{"compound": "monoclinic gallium sesquioxide", "system": "Be incorporated on the Ga sublattice (BeGa), charge 0, spin 1/2, on the Ga site with 4 O at a mean 1.84 Å, about Cs symmetry, nucleus: Be with 3 O at 1.60 to 1.65 Å, part of the defect, 1.98 Å from the atom with the most spin", "method": "r2SCAN on HSE06 geometries", "isotropic ⁹Be hyperfine coupling a [MHz]": 2.49, "axial ⁹Be hyperfine coupling b (A∥ = a + 2b) [MHz]": -0.88, "quadrupole coupling eQVzz/h of ⁹Be [MHz]": 1.22, "net spin on the atom (in its Voronoi cell) [electrons]": -0.008}